Computed values

We ran a mean-field microkinetic model on r²SCAN+rVV10//rev-vdW-DF2 (worse than guessing on published processes) on HfSi-on-HfSi(210) thermal ALD (Si-terminated surface, b < c < a) with HfCl4 in the first half-cycle and Si2H6 in the second (doses: 10 Pa for 2 s then 100 Pa for 10 s, with 5 s purges) (remark: this model missed its lab check; no growth of HfSi; that may be false, as this functional puts deposition too far uphill) and found that its net GPC (Hf, 100 °C) is 0.00 atoms/nm², its net GPC (Si, 100 °C) is 0.00 atoms/nm², its net GPC (Hf, 200 °C) is 0.00 atoms/nm², its net GPC (Si, 200 °C) is 0.00 atoms/nm², its net GPC (Hf, 300 °C) is 0.00 atoms/nm² and its net GPC (Si, 300 °C) is 0.00 atoms/nm².